Computed values

* surface decomposition of CH2CC* to CHCC* + H* on the Si termination of NiSi2(111): harmonic transition-state theory on r2SCAN+rVV10//rev-vdW-DF2 (remark: the same calculation in rev-vdW-DF2 missed its lab check on barriers) 200 °C forward rate constant, log10(k/s⁻¹) -3.5, 300 °C forward rate constant, log10(k/s⁻¹) -0.6, 400 °C forward rate constant, log10(k/s⁻¹) 1.5, 300 °C reverse rate constant per site at unit coverages, log10(k/s⁻¹) 3.2
* SiHCl3 adsorbed on silicon (100)-(2×1) with one OH and one H on every dimer, the OH groups lined up on the same side of the row, coverage 0.85 per nm², reacted: split into SiOH2Cl2 (with OH from the surface, unbound) and Cl (on Si), 1 Si-Cl bond opened: ωB97M-V//r2SCAN+rVV10 (remark: not checked against measurements; other products may be lower) E_ads for reactive adsorption from the gas phase (negative if exothermic) -0.90 eV